First-principles data

When the gas-phase reaction Ir(allyl)(CO)2 + NH3 → Ir(NH2)(CO)2 + propene is calculated with CCSD(T)//PBE0-D3(BJ) (remark: not checked against measurements), the heat of reaction at 298 K (ΔH, negative if exothermic) is 74.1 kJ/mol.
When the gas-phase reaction MoO2Br2 + SiH3OSiOSiH3 → MoO2(SiBr(OSiH3)2)Br (second reactant: a molecular model of a twofold Si, which is a silylene; surface modeled: silica) is calculated with r2SCAN-D4//ωB97X-D3(BJ) (remark: not checked against measurements; a species has a lower, rearranged form), the heat of reaction ΔH at 298 K is -126.1 kJ/mol.
We ran optB88-vdW//PBE0-D3(BJ) on the gas-phase reaction cyclo[CH2CH2CH2CH2CH2CH2CH2CH2] → cyclo[CH2CH2CH2CH2CH2CH2CHCH] + H2 (remark: not checked against measurements) and found that its ΔH_rxn at 298 K is 102.9 kJ/mol.
We ran r2SCAN-D4//PBE0-D3(BJ) on the gas-phase reaction Rh2Cl2(PF3)4 → Rh2Cl2(PF3)3 + PF3 (remark: not checked against measurements; the program warned about an electronic state) and found that its ΔH_rxn at 298 K is 226.3 kJ/mol.